First-principles data

According to r²SCAN+rVV10, (benzene)(1,3-cyclohexadiene)ruthenium adsorbed on TiN(111) with a full monolayer of O at the next-layer N lattice sites and 1/3 ML H bonded to O (0.93 nm² cell) has a change in the cell's dipole moment on adsorption (positive if its positive end points outward) of -0.01 e Å, a change in work function on adsorption of 0.02 eV, a zero-point correction to the adsorption energy of 0.03 eV and a harmonic entropy of adsorption (250 °C, 1 bar) of -183 J/(mol K).
According to r²SCAN+rVV10, tricarbonyl(2,3-dimethylbutadiene)ruthenium adsorbed on bare W-terminated (0001) surface of WC (0.88 nm² cell) has a change in the cell's dipole moment on adsorption (positive if its positive end points outward) of 0.62 e Å, a change in work function on adsorption of -1.29 eV, a zero-point correction to the adsorption energy of -0.03 eV and a harmonic entropy of adsorption (250 °C, 1 bar) of -264 J/(mol K).
According to r²SCAN+rVV10, (1,3-cyclohexadiene)(methylcyclopentadienyl)iridium adsorbed on amorphous SiO2 with a methylated surface, used as a model of SiOCH, having 2.8 Si-CH3 and 1.4 OH per square nanometer (1.45 nm² cell) (remark: one patch of a glass that a learned potential made; the slab may have a lower form) has a change in the cell's dipole moment on adsorption (positive if its positive end points outward) of 0.17 e Å, a zero-point correction to the adsorption energy of 0.03 eV and a harmonic entropy of adsorption (250 °C, 1 bar) of -189 J/(mol K).
At the r²SCAN+rVV10 level, Si(NCO)4 adsorbed on bare (111) face of copper (0.88 nm² cell) shows a change in the cell's dipole moment on adsorption (positive if its positive end points outward) of 0.16 e Å, a change in work function on adsorption of -0.32 eV, a zero-point correction to the adsorption energy of 0.00 eV and a harmonic entropy of adsorption (250 °C, 1 bar) of -180 J/(mol K).
At the r²SCAN+rVV10 level, H2O adsorbed on a full inhibitor layer of aniline (bound by aniline → C6H6N* + H*; 4.5 per nm²) on bare C54-TiSi2(001) slab (1.57 nm² cell) (remark: the slab has a lower form) shows a change in the cell's dipole moment on adsorption (positive if its positive end points outward) of 0.11 e Å, a change in work function on adsorption of -0.13 eV, a zero-point correction to the adsorption energy of 0.10 eV and a harmonic entropy of adsorption (250 °C, 1 bar) of -149 J/(mol K).
According to r²SCAN+rVV10, H2O adsorbed on a full inhibitor layer of 3-hexyne (bound by hexyne + H* → C6H11*; 2.8 per nm²) on wurtzite-structure (B4) CoO(0001) with 5.7 bridging OH per nm², standing in for the native oxide of cobalt (1.40 nm² cell) (remark: includes a rearrangement of the surface) has a change in the cell's dipole moment on adsorption (positive if its positive end points outward) of -0.01 e Å, a zero-point correction to the adsorption energy of 0.12 eV and a harmonic entropy of adsorption (250 °C, 1 bar) of -166 J/(mol K).
At the r²SCAN+rVV10 level, H2 adsorbed on Si(100)-(2×1), with one H on each dimer atom, carrying the product of Si-H* + Ru(EtCp)(dmpd) → Si-Ru(EtCp)* + Hdmpd (1.18 nm² cell) (remark: the reference surface relaxed to a lower form) shows a change in the cell's dipole moment on adsorption (positive if its positive end points outward) of -0.15 e Å, a zero-point correction to the adsorption energy of 0.03 eV and a harmonic entropy of adsorption (250 °C, 1 bar) of -54 J/(mol K).
According to r²SCAN+rVV10, H2 adsorbed on product state of O-H* + RuCp2 → O-Ru(C5H5)* + CpH on amorphous Ta2O5 with 4.7 OH per nm² (1.27 nm² cell) (remark: a bond of the adsorbed molecule is much longer than in the gas; one patch of a glass that a learned potential made; the reference surface relaxed to a lower form; the slab has a lower form) has a change in the cell's dipole moment on adsorption (positive if its positive end points outward) of 0.07 e Å, a zero-point correction to the adsorption energy of 0.14 eV and a harmonic entropy of adsorption (250 °C, 1 bar) of -124 J/(mol K).
At the r²SCAN+rVV10 level, H2O adsorbed on a full inhibitor layer of diethyl sulfide (bound by Et2S → C2H5S* + C2H5*; 2.5 per nm²) on bare (0001) face of ruthenium (1.57 nm² cell) (remark: the reference surface relaxed to a lower form) shows a change in the cell's dipole moment on adsorption (positive if its positive end points outward) of 0.02 e Å, a change in work function on adsorption of -0.03 eV, a zero-point correction to the adsorption energy of 0.08 eV and a harmonic entropy of adsorption (250 °C, 1 bar) of -145 J/(mol K).
At the r²SCAN+rVV10 level, MoF6 adsorbed on hydroxylated monoclinic HfO2(-111), with 2.3 terminal OH and 2.3 bridging OH per nm² (1.31 nm² cell) (remark: includes a rearrangement of the surface; the adsorbed molecule has a nearly broken bond; the reference surface relaxed to a lower form) shows a change in the cell's dipole moment on adsorption (positive if its positive end points outward) of -0.57 e Å, a zero-point correction to the adsorption energy of 0.06 eV and a harmonic entropy of adsorption (250 °C, 1 bar) of -207 J/(mol K).
According to r²SCAN+rVV10, H2O adsorbed on a full inhibitor layer of benzenethiol (bound by PhSH → C6H5S* + ½ H2; 2.0 per nm²) on bare (110) face of tungsten (1.48 nm² cell) has a change in the cell's dipole moment on adsorption (positive if its positive end points outward) of -0.01 e Å, a change in work function on adsorption of 0.02 eV, a zero-point correction to the adsorption energy of 0.05 eV and a harmonic entropy of adsorption (250 °C, 1 bar) of -114 J/(mol K).
According to r²SCAN+rVV10, ethanol adsorbed on clean c-TaN(100), distorted (1.54 nm² cell) (remark: a structure isn't fully relaxed; the ideal slab's distortion is peculiar to this cell) has a change in the cell's dipole moment on adsorption (positive if its positive end points outward) of 0.40 e Å, a change in work function on adsorption of -0.46 eV, a zero-point correction to the adsorption energy of 0.04 eV and a harmonic entropy of adsorption (250 °C, 1 bar) of -166 J/(mol K).